DFT results

| Crystal | System | Method | Remark | (+1/-1) charge transition level above the VBM of amorphous Al2O3 [eV] |
|---|---|---|---|---|
| O vacancy with added H near the amorphous Al2O3/amorphous SiO2 interface | a-SiO2 side of interface 1, d = 0.5 Å | TASK | one site in one model; includes a wider rearrangement of the stack; an unsure charge correction; the same calculation in HSE06 missed its lab check | 3.83 |